Crystal  Case  Method  Remark  Result
gas-phase reaction AsH2(SMe) → AsH + MeSH  -  CCSD(T)//PBE0-D3(BJ)  not checked against measurements  enthalpy change of the reaction at 298 K 164.6 kJ mol⁻¹
the gas-phase reaction GeBr4 + H2O → GeBr3(OH) + HBr  -  ωB97M(2)//PBE0-D3(BJ)  not checked against measurements  enthalpy change of the reaction at 298 K 35.3 kJ mol⁻¹
the gas-phase ligand exchange RhCl(CO)2 + Al(N(CH3)2)3 → Rh(N(CH3)2)(CO)2 + Al(N(CH3)2)2Cl  -  ωB97M-V//ωB97X-D3(BJ)  not checked against measurements  ΔH of reaction at 298 K -6.8 kJ mol⁻¹; Gibbs free energy change for the reaction at 100 °C and 1 bar -10.7 kJ mol⁻¹; Gibbs free energy change for the reaction at 200 °C and 1 bar -11.6 kJ mol⁻¹; Gibbs free energy change for the reaction at 300 °C and 1 bar -12.4 kJ mol⁻¹; Gibbs free energy change for the reaction at 400 °C and 1 bar -13.2 kJ mol⁻¹
gas-phase formation of SiH2IOCHO and HI from SiH2I2 and HCOOH by protonolysis  -  CCSD(T)//ωB97X-D3(BJ)  -  ΔH of reaction at 298 K -9.2 kJ mol⁻¹
gas-phase reaction SiH2(CH3)2 → Si(CH3)2 + H2  -  ωB97M(2)//PBE0-D3(BJ)  not checked against measurements  molar reaction enthalpy at 298 K 235.1 kJ mol⁻¹
gas-phase reaction Hf(NMe2)3(NEtMe) → Hf(NHMe)(NMe2)3 + C2H4  -  ωB97M-V//PBE0-D3(BJ)  not checked against measurements  enthalpy change of the reaction at 298 K 86.5 kJ mol⁻¹; ΔGr at 298 K and 1 bar 33 kJ mol⁻¹; ΔGr at 500 K and 1 bar -4 kJ mol⁻¹; ΔGr at 700 K and 1 bar -40 kJ mol⁻¹
gas-phase reaction PH3 → PH2 + H  -  ωB97M-V//PBE0-D3(BJ)  -  molar reaction enthalpy at 298 K 346.8 kJ mol⁻¹
the gas-phase reaction MoHCl3 → MoCl2 + HCl  -  ωB97M(2)//PBE0-D3(BJ)  not checked against measurements  enthalpy change of the reaction at 298 K 194.7 kJ mol⁻¹
the gas-phase reaction Te(NEt2)2 + H2O → Te(NEt2)(OH) + HNEt2  -  r2SCAN-D4//PBE0-D3(BJ)  not checked against measurements  enthalpy change of the reaction at 298 K -5.8 kJ mol⁻¹
gas-phase reaction TaCp(CO)4 → TaCp(CO)3 + CO  -  PBE0-D3(BJ)  not checked against measurements; a ground state's spin is unsure  molar reaction enthalpy at 298 K 219.1 kJ mol⁻¹; reaction entropy ΔS at T = 298 K and p = 1 bar 172 J/(mol K)
gas-phase reaction cyclo[C(CH2CH3)CH2CH2CH2CH2CH] → cyclo[C(CH2CH3)CH2CH2CH2CHCH] + H  -  RPBE//PBE0-D3(BJ)  not checked against measurements  molar reaction enthalpy at 298 K 312.2 kJ mol⁻¹
the gas-phase oxidative addition Ru(acac)2(CO) + HCl → RuH(acac)2Cl(CO)  acac: acetylacetonate  r2SCAN-D4//ωB97X-D3(BJ)  the same calculation in ωB97M-V missed its lab check on transition metals' reaction enthalpies; a species has a lower, rearranged form  ΔH of reaction at 298 K 2.2 kJ mol⁻¹
gas-phase abstraction Ru(cymene)(chd) + OH → Ru(cyclo[C(C(CH3)2)CHCHC(CH3)CHCH])(chd) + H2O  chd: 1,3-cyclohexadiene, cymene: p-cymene  ωB97M-V//ωB97X-D3(BJ)  this method missed its lab check on transition metals' reaction enthalpies  ΔH of reaction at 298 K -119.2 kJ mol⁻¹; Gibbs free energy change for the reaction at 100 °C and 1 bar -128.0 kJ mol⁻¹; Gibbs free energy change for the reaction at 200 °C and 1 bar -130.1 kJ mol⁻¹; Gibbs free energy change for the reaction at 300 °C and 1 bar -132.3 kJ mol⁻¹; Gibbs free energy change for the reaction at 400 °C and 1 bar -134.4 kJ mol⁻¹
gas-phase reaction Zn(C2H5)F → Zn(C2H5) + F  -  PBE0-D3(BJ)  not checked against measurements  molar reaction enthalpy at 298 K 516.2 kJ mol⁻¹; reaction entropy ΔS at T = 298 K and p = 1 bar 138 J/(mol K)
homogeneous gas reaction in which TiBr4 and BH3 swap ligands to yield TiHBr3 and BH2Br  -  CCSD(T)//ωB97X-D3(BJ)  not checked against measurements  ΔH of reaction at 298 K 89.8 kJ mol⁻¹
the gas-phase reaction SiPh(OMe)3 + HF → SiF(OMe)3 + C6H6  -  r2SCAN-D4//PBE0-D3(BJ)  not checked against measurements  enthalpy change of the reaction at 298 K -147.8 kJ mol⁻¹
the gas-phase reaction Al(iPr-amd)Cl2 → Al(CH3CH(CH3)NC(CH3)NCHCH3)Cl2 + CH3  iPr-amd: N,N'-diisopropylacetamidinate  r2SCAN+rVV10//PBE0-D3(BJ)  not checked against measurements  molar reaction enthalpy at 298 K 288.1 kJ mol⁻¹
BBr3 + SiCl2 → BBr2SiBrCl2 (insertion, gas phase)  -  PBE0-D3(BJ)//ωB97X-D3(BJ)  -  ΔH of reaction at 298 K -167.6 kJ mol⁻¹
Ga(CH3)3 + SiH2 → Ga(SiH2CH3)(CH3)2 (insertion, gas phase)  -  ωB97M-V//ωB97X-D3(BJ)  -  ΔH of reaction at 298 K -236.1 kJ mol⁻¹; Gibbs free energy change for the reaction at 100 °C and 1 bar -184.6 kJ mol⁻¹; Gibbs free energy change for the reaction at 200 °C and 1 bar -170.5 kJ mol⁻¹; Gibbs free energy change for the reaction at 300 °C and 1 bar -156.4 kJ mol⁻¹; Gibbs free energy change for the reaction at 400 °C and 1 bar -142.4 kJ mol⁻¹
silylation channel of the gas-phase TaI5 + SiH4 reaction leading to Ta(SiH3)I4 + HI  -  PBE0-D3(BJ)//ωB97X-D3(BJ)  not checked against measurements  ΔH of reaction at 298 K 94.2 kJ mol⁻¹
the gas-phase reaction Al(hfac)Cl2 → Al(hfac)Cl + Cl  hfac: hexafluoroacetylacetonate  ωB97M-V//PBE0-D3(BJ)  not checked against measurements  molar reaction enthalpy at 298 K 438.6 kJ mol⁻¹
gas-phase reaction cyclo[C(CH3)(SiCl3)CHCHCHCH] → MeCp + SiCl3  -  r2SCAN+rVV10//PBE0-D3(BJ)  not checked against measurements  molar reaction enthalpy at 298 K 264.6 kJ mol⁻¹
silylation channel of the gas-phase TiF4 + Si2H6 reaction leading to Ti(SiH3)F3 + SiH3F  -  PBE0-D3(BJ)//ωB97X-D3(BJ)  not checked against measurements  ΔH of reaction at 298 K 74.5 kJ mol⁻¹
the gas-phase reaction Co(acac)(C2H4)2 + H2 → CoH(C2H4)2 + Hacac  acac: acetylacetonato  CCSD(T)//PBE0-D3(BJ)  not checked against measurements; a ground state's spin is unsure  enthalpy change of the reaction at 298 K 164.4 kJ mol⁻¹